G0W0@r2SCAN (with r2SCAN's spin-orbit coupling added) gives CuPt-ordered GaAs₀.₅P₀.₅ a calculated minimum direct band gap (G0W0+SOC) of 1.95 eV and a calculated direct QP gap minus fundamental QP gap (G_0W_0, SOC included) of 0.00 eV.
G0W0@r2SCAN (with r2SCAN's spin-orbit coupling added) predicts that Mg2SnO4 in P4122 has a calculated minimum direct band gap (G0W0+SOC) of 5.89 eV and a calculated direct QP gap minus fundamental QP gap (G_0W_0, SOC included) of 0.10 eV.
G0W0@r2SCAN (with r2SCAN's spin-orbit coupling added) predicts that chalcopyrite CdSiAs2 in I-42d has a calculated minimum direct band gap (G0W0+SOC) of 1.53 eV and a calculated direct QP gap minus fundamental QP gap (G_0W_0, SOC included) of 0.00 eV.
G0W0@r2SCAN (with r2SCAN's spin-orbit coupling added) gives thortveitite-type Mg2As2O7 in C2/m a calculated minimum direct band gap (G0W0+SOC) of 6.94 eV and a calculated direct QP gap minus fundamental QP gap (G_0W_0, SOC included) of 0.00 eV.
G0W0@r2SCAN (with r2SCAN's spin-orbit coupling added) gives Sb₂TeSe₂ in P3̄m1 a calculated minimum direct band gap (G0W0+SOC) of 0.70 eV and a calculated direct QP gap minus fundamental QP gap (G_0W_0, SOC included) of 0.00 eV.
G0W0@r2SCAN (with r2SCAN's spin-orbit coupling added) gives ordered Ga₀.₂₅Al₀.₇₅N in Pmn2₁ a calculated minimum direct band gap (G0W0+SOC) of 5.59 eV and a calculated direct QP gap minus fundamental QP gap (G_0W_0, SOC included) of 0.00 eV.
G0W0@r2SCAN (with r2SCAN's spin-orbit coupling added) predicts that ordered Ga₀.₅Al₀.₅P in P3m1 has a calculated minimum direct band gap (G0W0+SOC) of 2.67 eV and a calculated direct QP gap minus fundamental QP gap (G_0W_0, SOC included) of 0.21 eV.
G0W0@r2SCAN (with r2SCAN's spin-orbit coupling added) gives In₇As₅S₃ in Cm a calculated minimum direct band gap (G0W0+SOC) of 1.00 eV and a calculated direct QP gap minus fundamental QP gap (G_0W_0, SOC included) of 0.04 eV.
G0W0@r2SCAN (with r2SCAN's spin-orbit coupling added) predicts that alpha-ZnAl₂S₄ has a calculated minimum direct band gap (G0W0+SOC) of 4.00 eV and a calculated direct QP gap minus fundamental QP gap (G_0W_0, SOC included) of 0.00 eV.
G0W0@r2SCAN (with r2SCAN's spin-orbit coupling added) gives chalcopyrite ZnSiAs₂ a calculated minimum direct band gap (G0W0+SOC) of 1.85 eV and a calculated direct QP gap minus fundamental QP gap (G_0W_0, SOC included) of 0.00 eV.
G0W0@r2SCAN (with r2SCAN's spin-orbit coupling added) predicts that NaCa₂SbO in P4/mmm has a calculated minimum direct band gap (G0W0+SOC) of 1.78 eV and a calculated direct QP gap minus fundamental QP gap (G_0W_0, SOC included) of 0.00 eV.
G0W0@r2SCAN (with r2SCAN's spin-orbit coupling added) predicts that SnSe₂ in P4₂/nmc has a calculated minimum direct band gap (G0W0+SOC) of 1.32 eV and a calculated direct QP gap minus fundamental QP gap (G_0W_0, SOC included) of 0.00 eV.
G0W0@r2SCAN gives wurtzite BP in P6₃mc a calculated minimum direct band gap (G0W0+SOC) of 3.80 eV and a calculated direct QP gap minus fundamental QP gap (G_0W_0, SOC included) of 1.89 eV.
G0W0@r2SCAN (with r2SCAN's spin-orbit coupling added) predicts that 2H-WSe₂ has a calculated minimum direct band gap (G0W0+SOC) of 1.71 eV and a calculated direct QP gap minus fundamental QP gap (G_0W_0, SOC included) of 0.32 eV.
G0W0@r2SCAN (with r2SCAN's spin-orbit coupling added) gives Rb₂BiNbO₆ in Fm3̄m a calculated minimum direct band gap (G0W0+SOC) of 1.95 eV and a calculated direct QP gap minus fundamental QP gap (G_0W_0, SOC included) of 0.04 eV.
G0W0@r2SCAN (with r2SCAN's spin-orbit coupling added) predicts that Zr₂TiO₆ in Pbcn has a calculated minimum direct band gap (G0W0+SOC) of 5.47 eV and a calculated direct QP gap minus fundamental QP gap (G_0W_0, SOC included) of 0.14 eV.
G0W0@r2SCAN (with r2SCAN's spin-orbit coupling added) predicts that ZnIn₂SnP₄ in Pmn2₁ has a calculated minimum direct band gap (G0W0+SOC) of 1.56 eV and a calculated direct QP gap minus fundamental QP gap (G_0W_0, SOC included) of 0.00 eV.
G0W0@r2SCAN (with r2SCAN's spin-orbit coupling added) predicts that ordered RaHf₀.₅Ti₀.₅O₃ in Fm3̄m has a calculated minimum direct band gap (G0W0+SOC) of 4.13 eV and a calculated direct QP gap minus fundamental QP gap (G_0W_0, SOC included) of 0.00 eV.
G0W0@r2SCAN (with r2SCAN's spin-orbit coupling added) gives ordered Cs₂SnBr₁.₅Cl₄.₅ in Amm2 a calculated minimum direct band gap (G0W0+SOC) of 4.83 eV and a calculated direct QP gap minus fundamental QP gap (G_0W_0, SOC included) of 0.00 eV.
G0W0@r2SCAN (with r2SCAN's spin-orbit coupling added) predicts that perovskite KTaO₃ has a calculated minimum direct band gap (G0W0+SOC) of 4.41 eV and a calculated direct QP gap minus fundamental QP gap (G_0W_0, SOC included) of 0.65 eV.
G0W0@r2SCAN (with r2SCAN's spin-orbit coupling added) predicts that chalcopyrite MgSiAs₂ has a calculated minimum direct band gap (G0W0+SOC) of 2.08 eV and a calculated direct QP gap minus fundamental QP gap (G_0W_0, SOC included) of 0.00 eV.
G0W0@r2SCAN gives BeAl2O4 in Pnma a calculated minimum direct band gap (G0W0+SOC) of 10.04 eV and a calculated direct QP gap minus fundamental QP gap (G_0W_0, SOC included) of 0.00 eV.
G0W0@r2SCAN (with r2SCAN's spin-orbit coupling added) gives rhombohedral BiI₃ a calculated minimum direct band gap (G0W0+SOC) of 2.45 eV and a calculated direct QP gap minus fundamental QP gap (G_0W_0, SOC included) of 0.05 eV.
G0W0@r2SCAN predicts that BN in P63mc has a calculated minimum direct band gap (G0W0+SOC) of 4.76 eV and a calculated direct QP gap minus fundamental QP gap (G_0W_0, SOC included) of 0.00 eV.